r²SCAN+U gives VScCl2F4 (#1) (remark: the magnetic order is undecided) a net magnetization of 0.25 Bohr magnetons per atom. r²SCAN+rVV10 predicts that PdBaTeO5 (#74) has a net magnetization of 0.00 Bohr magnetons per atom.